β-Ga2O3:In (C2/m, [In] = 6.3×10²⁰ cm⁻³, on 1.67% of Ga sites), periodic array of neutral dopants, site beside 6 O, at the undoped r2SCAN lattice
functional: DFT (r2SCAN)
remark: not checked against measurements
mean stress-free linear lattice strain: 0.179 %
lattice strain along a if the cell were freed: 0.210 %
lattice strain along b if the cell were freed: 0.214 %
lattice strain normal to a and b if the cell were freed: 0.114 %
lattice strain Δa/a0 normalised by the number of dopant atoms per unit volume: 2.83 Å³
theoretical ΔEg from dopant-induced strain only: -0.042 eV

SiGe:Pb (F-43m, [Pb] = 1.5×10²¹ cm⁻³, 6.25% of the Ge sublattice), atomically ordered alloy, neutral dopants on a regular lattice, r2SCAN cell of the dopant-free crystal
functional: DFT (r2SCAN)
remark: not checked against measurements
mean stress-free linear lattice strain: 0.674 %
lattice strain Δa/a0 normalised by the number of dopant atoms per unit volume: 4.60 Å³
theoretical ΔEg from dopant-induced strain only: 0.031 eV

1.3×10²¹ cm⁻³ B-doped SiC (polytype 4H, P63mc, C-site dopant fraction 2.78%), periodic array of neutral dopants, site beside 4 Si (quasi-cubic), at the undoped r2SCAN lattice, site symmetry 3m
functional: DFT (r2SCAN)
remark: not checked against measurements; another form is close in energy, and other methods may prefer it
mean stress-free linear lattice strain: 0.215 %
c-axis lattice strain upon cell relaxation: 0.344 %
basal-plane strain upon cell relaxation: 0.150 %
lattice strain Δa/a0 normalised by the number of dopant atoms per unit volume: 1.60 Å³
theoretical ΔEg from dopant-induced strain only: -0.009 eV

3C-SiC (F-43m) with Bi on 0.926% of the C sites (4.5×10²⁰ cm⁻³), periodic array of neutral dopants, at the undoped r2SCAN lattice
functional: DFT (r2SCAN)
remark: not checked against measurements
mean stress-free linear lattice strain: 0.358 %
lattice strain Δa/a0 normalised by the number of dopant atoms per unit volume: 8.00 Å³
theoretical ΔEg from dopant-induced strain only: 0.007 eV